crystal; system; theory; remark; result
N on O's site near the interface of amorphous SiO2 on amorphous InGaZnO4 (model 2); 3.5 Å into the amorphous InGaZnO4 from interface 1; r2SCAN; "one site in one model; shallow levels aren't counted; includes a wider rearrangement of the stack"; energetically favored charge state with the Fermi level at the top of the valence band of amorphous InGaZnO4 5 e
oxygen interstitial near the heterointerface of an amorphous HfO2 film on amorphous InGaZnO4; 4.5 Å inside a-InGaZnO4 from interface 2, coordinated by 2 O (q = +2) or by 1 In and 2 Zn (q = -2); TASK; "one site in one model; shallow levels aren't counted; the defect moves or rebonds away from this site; its depth differs with its charge"; "energetically favored charge state with the Fermi level at the top of the valence band of amorphous InGaZnO4 1 e; charge state of lowest formation energy at the conduction band minimum of amorphous InGaZnO4 -2 e"
defect complex of an oxygen vacancy and an added selenium atom near the a-Al2O3/a-InGaZnO4 heterointerface; 0.2 Å into the a-InGaZnO4 from interface 1; TASK; "one site in one model; shallow levels aren't counted; the passivant doesn't stay bonded at the defect; includes a wider rearrangement of the stack; a more oxidized form may be more stable; its depth differs with its charge"; "energetically favored charge state with the Fermi level at the top of the valence band of amorphous InGaZnO4 6 e; charge state of lowest formation energy at the conduction band minimum of amorphous InGaZnO4 0.00 e"